Ti-substituted Pca2₁ ZrO2, 12.5% of cation sites, (001) film with εxx = εyy = +2% in the film plane, one Zr28Ti4O64 SQS supercell, homogeneous reversal, former spacer layers carrying the polarization afterwards and former polar layers acting as spacers by DFT (LDA) (remark: not checked against measurements) → E_reversed − E_initial (dopants fixed in place) -2.2 meV per formula unit, ½ΔP on switching, c-axis component 43.3 μC cm⁻²
polar orthorhombic Hf0.5Zr0.5O2 (space group Pca2_1) with 6.25% of the cations replaced by Zn and 6.25% by W, fully relaxed at zero stress, one Hf14Zr14Zn2W2O64 special quasirandom structure, uniform switching path that exchanges the polar and spacer layers by r2SCAN+rVV10 (remark: not checked against measurements) → E_reversed − E_initial (dopants fixed in place) 6.8 meV per formula unit, ½ΔP on switching, c-axis component 53.1 μC cm⁻²
polar orthorhombic ZrO2 (space group Pca2_1) with 6.25% of the cations replaced by Sr and 6.25% by W, fully relaxed, one Zr28Sr2W2O64 SQS, uniform switching through the tetragonal P4_2/nmc structure by DFT (LDA) (remark: not checked against measurements) → E_reversed − E_initial (dopants fixed in place) -11.3 meV per formula unit, ½ΔP on switching, c-axis component 53.9 μC cm⁻²
Hf0.5Zr0.5O2 (polar orthorhombic Pca2₁) doped with Be on 3.12% of the cation sublattice and charge-balanced by vacancies on 1.56% of O sites, (111) film with εxx = εyy = +2% in the film plane, one Zr16Hf15BeO63 SQS supercell, homogeneous reversal, former spacer layers carrying the polarization afterwards and former polar layers acting as spacers by DFT (LDA) (remark: not checked against measurements) → E_reversed − E_initial (dopants fixed in place) 2.2 meV per formula unit, ½ΔP on switching, c-axis component 44.7 μC cm⁻²
polar orthorhombic (Pca21) ZrO2 with S on 1.56% of the anion sites, Zr32O63S cell at zero stress, coherent polarization reversal in which polar layers become spacers and vice versa by DFT (LDA) (remark: not checked against measurements) → E_reversed − E_initial (dopants fixed in place) 23.6 meV per formula unit, ½ΔP on switching, c-axis component 56.2 μC cm⁻²
polar orthorhombic (Pca21) HfO2 with Y on 12.5% of the cation sites and Mo on 6.25% of the cation sites, stress-free, one quasi-random Hf26Y4Mo2O64 cell, uniform polarization reversal with oxygen crossing the cation planes, through Pbcm by DFT (LDA) (remark: not checked against measurements) → E_reversed − E_initial (dopants fixed in place) 2.3 meV per formula unit, ½ΔP on switching, c-axis component 70.2 μC cm⁻²
polar orthorhombic HfO2 (space group Pca2_1) with 3.12% of the cations replaced by Al and 1.56% of the anions replaced by H, fully relaxed at zero stress, one Hf31AlO63H special quasirandom structure, uniform switching path that exchanges the polar and spacer layers by r2SCAN+rVV10 (remark: not checked against measurements) → E_reversed − E_initial (dopants fixed in place) 18.9 meV per formula unit, ½ΔP on switching, c-axis component 51.4 μC cm⁻²
polar orthorhombic (Pca21) HfO2 with Ba on 3.12% of the cation sites and W on 3.12% of the cation sites, stress-free, one quasi-random Hf30BaWO64 cell, uniform polarization reversal with the polar and spacer layers swapping roles by DFT (LDA) (remark: not checked against measurements) → E_reversed − E_initial (dopants fixed in place) -0.2 meV per formula unit, ½ΔP on switching, c-axis component 56.0 μC cm⁻²
polar orthorhombic HfO2 (space group Pca2_1) with 6.25% of the cations replaced by Ca and 12.5% by Nb, fully relaxed at zero stress, one Hf26Nb4Ca2O64 special quasirandom structure, uniform switching path that exchanges the polar and spacer layers by r2SCAN+rVV10 (remark: not checked against measurements) → E_reversed − E_initial (dopants fixed in place) 4.4 meV per formula unit, ½ΔP on switching, c-axis component 53.2 μC cm⁻²
Ti-substituted Pca2₁ Hf0.5Zr0.5O2, 12.5% of cation sites, (111) film with εxx = εyy = 0% in the film plane, one Hf14Zr14Ti4O64 SQS supercell, homogeneous reversal, former spacer layers carrying the polarization afterwards and former polar layers acting as spacers by DFT-r2SCAN (remark: not checked against measurements) → E_reversed − E_initial (dopants fixed in place) -1.3 meV per formula unit, ½ΔP on switching, c-axis component 45.6 μC cm⁻²
polar orthorhombic (Pca21) HfO2 with Si on 6.25% of the cation sites and Sn on 6.25% of the cation sites, stress-free, one quasi-random Hf28Si2Sn2O64 cell, uniform polarization reversal through the tetragonal structure by r2SCAN+rVV10 (remark: not checked against measurements; the polar phase is strongly distorted; the tetragonal structure is distorted) → E_reversed − E_initial (dopants fixed in place) 13.6 meV per formula unit, ½ΔP on switching, c-axis component 33.6 μC cm⁻²
HfO2 (polar orthorhombic Pca2₁) doped with In on 6.25% of the cation sublattice and charge-balanced by vacancies on 1.56% of O sites, (111) film with εxx = εyy = 0% in the film plane, one Hf30In2O63 SQS supercell, homogeneous reversal, former spacer layers carrying the polarization afterwards and former polar layers acting as spacers by DFT-PBEsol (remark: not checked against measurements) → E_reversed − E_initial (dopants fixed in place) 9.1 meV per formula unit, ½ΔP on switching, c-axis component 50.5 μC cm⁻²